First-principles data

According to r2SCAN+rVV10, Ba2(CN2)Br2 (#12) has a hole mass (along a) of 6.3 m_e, a hole mass (along b) of 9.4 m_e and a hole mass (normal to the ab plane) of 27 m_e.

At the r2SCAN+U+rVV10 level, Ca3Fe2O5Cl2 (#139) shows a hole mass (in the ab plane) of 0.72 m_e.

According to r²SCAN, BiGaRh2S6 (#11) has a hole mass (at 9° from the normal to the bc plane) of 0.70 m_e, a hole mass (along b) of 1.7 m_e and a hole mass (at 9° from c) of 3.1 m_e.

According to r²SCAN, PdRuF6 (#148) has a hole mass (in the ab plane) of 3.4 m_e and a hole mass (along c) of 2.5 m_e.

According to r²SCAN, NaAg2AlF6 (#148) has a hole mass (in the ab plane) of 6.9 m_e and a hole mass (along c) of 36 m_e.

At the r2SCAN+U level, MnCr3(PO4)6 (#1) shows a hole mass (at 23° from [01−1]) of 4.9 m_e, a hole mass (at 12° from the normal to the ab plane) of 10 m_e and a hole mass (at 5° from a) of 19 m_e.

According to r²SCAN, Y2MgIrO6 (#14) has a hole mass (along b) of 2.6 m_e, a hole mass (at 18° from a) of 7.1 m_e and a hole mass (at 18° from the normal to the ab plane) of 17 m_e.

According to r²SCAN, RbLi2Mg2F7 (I4/mmm) has a hole mass (in the ab plane) of 2.3 m_e.

According to r²SCAN, Ba2Te3O10 (#12) has a hole mass (at 2° from a) of 0.52 m_e, a hole mass (along b) of 0.82 m_e and a hole mass (at 2° from the normal to the ab plane) of 15 m_e.

According to r²SCAN, AgPb(CO3)2 (#15) has a hole mass (along a) of 0.85 m_e, a hole mass (along b) of 5.1 m_e and a hole mass (normal to the ab plane) of 20 m_e.

According to r2SCAN+U+rVV10, VCl2F2 (#13) has a hole mass (at 10° from a) of 2.1 m_e, a hole mass (at 10° from the normal to the ab plane) of 3.9 m_e and a hole mass (along b) of 19 m_e.

According to r²SCAN, GaAl3O6 (#148) has a hole mass (in the ab plane) of 3.2 m_e and a hole mass (along c) of 3.2 m_e.

According to r²SCAN, AgHg3SbO6 (#167) has a hole mass (in the ab plane) of 6.8 m_e and a hole mass (along c) of 1.1 m_e.

At the r2SCAN+U level, MgMn2(PO4)2 (#2) shows a hole mass (at 10° from [1−10]) of 8.1 m_e and a hole mass (at 11° from the normal to the ab plane) of 25 m_e.

According to r2SCAN+rVV10, NaSrAuSe2 (P2/c) has a hole mass (at 16° from [10−1]) of 0.55 m_e, a hole mass (at 20° from the normal to the bc plane) of 0.74 m_e and a hole mass (along b) of 1.1 m_e.

According to r2SCAN+rVV10, CH8AsN3O4 (#14) has a hole mass (along b) of 19 m_e and a hole mass (along c) of 24 m_e.

According to r²SCAN, NaH2F3 (#62) has a hole mass (along b) of 4.3 m_e and a hole mass (along a) of 40 m_e.

At the r²SCAN level, K2HgF4 (#43) shows a hole mass (along b) of 3.5 m_e and a hole mass (along a) of 3.9 m_e.

According to r2SCAN+rVV10, RbAg3GeS4 (P21/m) has a hole mass (along b) of 0.41 m_e, a hole mass (at 12° from [101]) of 7.5 m_e and a hole mass (at 14° from [10−1]) of 15 m_e.

According to r2SCAN+rVV10, AgAuF4 (#71) has a hole mass (along b) of 3.5 m_e and a hole mass (along a) of 6.0 m_e.

According to r2SCAN+U+rVV10, MgNi2Cl6 (#12) has a hole mass (along b) of 0.63 m_e.

At the r²SCAN level, BaHg(SeO3)2 (#148) shows a hole mass (in the ab plane) of 5.2 m_e and a hole mass (along c) of 1.4 m_e.

At the r2SCAN+rVV10 level, LiInTeS (Cc) shows a hole mass (at 6° from c) of 0.31 m_e, a hole mass (along b) of 2.3 m_e and a hole mass (at 6° from the normal to the bc plane) of 5.7 m_e.

At the r²SCAN level, Li2HgInF8 (#119) shows a hole mass (in the ab plane) of 2.8 m_e and a hole mass (along c) of 49 m_e.